Simulation summary

Crystal, Space group, Theory, Result
Ag2O7Se2, No. 14, r2SCAN shifted to the HSE06 gap, "calculated absorption onset relative to the band gap 0.67 eV; direct absorption edge (α = 10 μm⁻¹) 3.26 eV; linear absorption coefficient (direct transitions, 589 nm) 0.00 per μm; ideal solar cell efficiency η (thickness L = 0.5 μm, direct absorption) 8.7 %"
Pt4Cu3Al, I4/mmm, r2SCAN meta-GGA, Pt 5d PDOS per atom integrated over occupied states 9.1; mean energy of the filled platinum 5d states measured from the Fermi level -3.33 eV; Cu 3d PDOS per atom integrated over occupied states 9.7; mean energy of the filled copper 3d states measured from the Fermi level -2.44 eV; Al 3p PDOS per atom integrated over occupied states 2.2; mean energy of the filled aluminum 3p states measured from the Fermi level -4.86 eV
LiMnO12P3V, No. 2, r2SCAN+U, distance to the convex hull 44 meV atom⁻¹; density 3.01 g/cc
Ti-Ir-Al compound Ti8IrAl2, No. 71, r2SCAN meta-GGA, "bare plasma frequency ωpl 1.95 eV; vF,rms 1.83 ×10⁵ m/s; product of electrical resistivity ρ and carrier mean free path λ 25.6 ×10⁻¹⁶ Ω m²; smallest intraband plasma frequency 1.37 eV; maximum plasma frequency 2.32 eV; resistivity–mean free path product along the best axis 18.9 ×10⁻¹⁶ Ω m²"
Sr-Ag-Au compound Sr4Ag3Au5, No. 6, r2SCAN meta-GGA, Ag 4d PDOS per atom integrated over occupied states 9.9; mean energy of the filled silver 4d states measured from the Fermi level -4.89 eV; Au 5d PDOS per atom integrated over occupied states 9.8; mean energy of the filled gold 5d states measured from the Fermi level -4.52 eV
U-Mn-Ga compound UMnGa5, No. 123, r2SCAN meta-GGA, N(EF) with SOC 0.41 per eV per atom
Ho-Pt-In compound HoPt2In, No. 194, r2SCAN meta-GGA, absorption cross section per unit volume of a small sphere in water from 400 to 700 nm 22 μm²/μm³; absorption cross section per unit volume of a small sphere in water from 700 to 1350 nm 5.8 μm²/μm³
yttrium palladium telluride (Y2PdTe), No. 63, r2SCAN+rVV10, calculated band gap Eg 0.00 eV
ScCu4Ga, F-43m, r2SCAN meta-GGA, absorption cross section per unit volume of a small sphere in water from 400 to 700 nm 13 μm²/μm³; absorption cross section per unit volume of a small sphere in water from 700 to 1350 nm 1.4 μm²/μm³
C20H28Br2N8, No. 2, HSE06 hybrid DFT, calculated Eg^dir 3.81 eV; calculated Eg (with SOC) 3.78 eV
tin niobium oxide (SnNbO4), No. 8, r2SCAN meta-GGA, VB1–VB2 splitting 1.84 eV
Ag-Ga-Al compound AgGa9Al2, No. 12, r2SCAN meta-GGA, absorptive part of the interband relative permittivity at 3 eV 11; absorptive part of the interband relative permittivity at 5 eV 1.9
lanthanum yttrium antimonide (La5Y3Sb8), No. 166, r2SCAN+rVV10, mean atomic volume 32.8 Å^3/atom
SrCaCu4, Immm, r2SCAN meta-GGA, smallest copper–copper separation d_min 2.42 Å; minimum Ca–Cu interatomic distance 3.13 Å; minimum Sr–Cu interatomic distance 3.14 Å
Pd-Pt-Bi compound PdPtBi6, No. 148, r2SCAN+rVV10, Bi 6p PDOS per atom integrated over occupied states 3.1; mean energy of the filled bismuth 6p states measured from the Fermi level -2.87 eV
F6PdSi, No. 148, r2SCAN meta-GGA, heat of formation -2.66 eV atom⁻¹